rearranged form of fluorinated α-Al2O3(1-102), with terminal F and bridging F, after adsorbing 4.9 HF per nm², 1.22 nm² surface cell; r²SCAN+rVV10 (remark: a rebuilt layer, which a real surface needn't reach); Ev of the slab's upper half relative to E_vac: -8.49 eV; LUMO level of the upper half of the slab relative to vacuum: -1.92 eV
Ge(100)-(2×1):H (one H on each dimer atom) with 3.1 H per nm² replaced by F, 1.28 nm² surface cell; HSE06//r²SCAN+rVV10 (remark: r2SCAN+rVV10 missed its lab check on level shifts); Ev of the slab's upper half relative to E_vac: -6.30 eV; LUMO level of the upper half of the slab relative to vacuum: -4.53 eV
H-terminated diamond(100)-(2×1), one H per dimer atom, at an adsorbed HF density of 4.0 per nm², 1.01 nm² surface cell; HSE06//r²SCAN+rVV10 (remark: a rebuilt layer, which a real surface needn't reach; r2SCAN+rVV10 missed its lab check on level shifts); Ev of the slab's upper half relative to E_vac: -5.73 eV; LUMO level of the upper half of the slab relative to vacuum: -0.91 eV
SrO-terminated, hydroxylated and reconstructed tetragonal SrTiO3(001) surface with two-Sr-bridging OH and lattice OH, after uptake of 3.3 HF per nm², 1.21 nm² surface cell; HSE06//r²SCAN+rVV10; Ev of the slab's upper half relative to E_vac: -6.16 eV; LUMO level of the upper half of the slab relative to vacuum: -2.44 eV
amorphous Si3N4 model with F and NH, rearranged, after 1.7 HF per square nanometre have adsorbed, 1.16 nm² surface cell; HSE06//r²SCAN+rVV10 (remark: a rebuilt layer, which a real surface needn't reach; one patch of a glass that a learned potential made); Ev of the slab's upper half relative to E_vac: -6.93 eV; LUMO level of the upper half of the slab relative to vacuum: -1.52 eV
GaN(0001) with 75% of the surface Ga atoms terminated by NH2 and 25% by NH3, after adsorption of 5.7 HF/nm², 1.05 nm² surface cell; r²SCAN+rVV10 (remark: the polar slab has an unscreened field); Ev of the slab's upper half relative to E_vac: -5.51 eV; LUMO level of the upper half of the slab relative to vacuum: -2.11 eV
initially bare rutile GeO2(110), after replacing 0.9 O per nm² by 2 Br each, 1.07 nm² cell; HSE06//r²SCAN+rVV10 (remark: sensitive to the slab's thickness); Ev of the slab's upper half relative to E_vac: -8.02 eV; LUMO level of the upper half of the slab relative to vacuum: -5.50 eV
reconstructed (101) surface of α-cristobalite SiO2 with NH2, with 2.5 HF per nm² adsorbed, 1.63 nm² surface cell; HSE06//r²SCAN+rVV10 (remark: the surface is metastable, as it has a lower form); Ev of the slab's upper half relative to E_vac: -6.87 eV; LUMO level of the upper half of the slab relative to vacuum: -0.80 eV